| Formula | Symmetry | Method | Net moment [μB per atom] |
|---|---|---|---|
| K2NaGaH6 | Fm-3m | r2SCAN | 0.00 |
| SrMg3Zn | P4/nmm | PBEsol | 0.00 |
| rocksalt scandium monosulfide | Fm-3m | PBEsol | 0.00 |
| LuReSi | Pnma | r2SCAN | 0.00 |
| V2Be3B | P63/mmc | r2SCAN | 0.00 |
| HgAlS2 | C2/m | r²SCAN+rVV10 | 0.00 |
| Bi2Te3 (bismuth telluride) | C2/m | r²SCAN+D4 | 0.00 |
| Ba2PdTl | Amm2 | r2SCAN | 0.00 |
| CsPbSb | Cmc21 | r²SCAN+rVV10 | 0.00 |
| trigonal yttrium oxyfluoride | - | r²SCAN+D4 | 0.00 |
| K2AsP2 | Fmmm | r²SCAN+rVV10 | 0.00 |
| AgTaSe3 | Cmcm | r²SCAN+rVV10 | 0.00 |